DFT-r2SCAN predicts that Mn2 Sc1 Sn1 (Fm-3m) has a cell volume per atom of 17.6 Å³/atom. r²SCAN+U predicts that Ce1 O6 Sc1 Y2 (P-1) has a cell volume per atom of 14.7 Å³/atom. r²SCAN+U predicts that Mn1 O5 Zn4 (P3m1) has a cell volume per atom of 12.1 Å³/atom. DFT-HSE06 predicts that BaAg2PbS3 (R3m) has a cell volume per atom of 25.1 Å³/atom. DFT-r2SCAN gives Lu2TcO5 (C2/m) a cell volume per atom of 12.6 Å³/atom. DFT-PBE gives TiTa2Os2 (R-3m) a cell volume per atom of 16.0 Å³/atom. DFT-PBE gives NbOCl2 (C2) a cell volume per atom of 24.4 Å³/atom. r²SCAN+rVV10 predicts that Cl1 I1 Pd1 (Pca2_1) has a cell volume per atom of 27.0 Å³/atom. r²SCAN+U predicts that F6 Mg1 Na2 Ni1 (Pc) has a cell volume per atom of 11.5 Å³/atom. rev-vdW-DF2 predicts that S3O4Cl4 (P1) has a cell volume per atom of 23.6 Å³/atom. r²SCAN+rVV10 predicts that HfTe2 (P63mc) has a cell volume per atom of 31.4 Å³/atom. DFT-r2SCAN gives Ca1 N4 P2 (Ama2) a cell volume per atom of 11.5 Å³/atom.